Computed values

Formula, Symmetry, Theory, Remark, Formation energy referenced to the C2/m phases of LiH3O2 and LiH3S2 [meV/atom]
LiH3SO, #12, RPA@r2SCAN, doubtful: the cell and its end members may not have kept one structure, 84.43